Simulation summary

Compound & Theory & Remark & Thermodynamic energy threshold E$_{thr}$ at 0 K [eV] \\
\hline
gas-phase dissociative electron attachment e⁻ + PO(OMe) → PO⁻ + OCH3 & CCSD(T)//ωB97X-D3(BJ) & not checked against measurements & 3.26 \\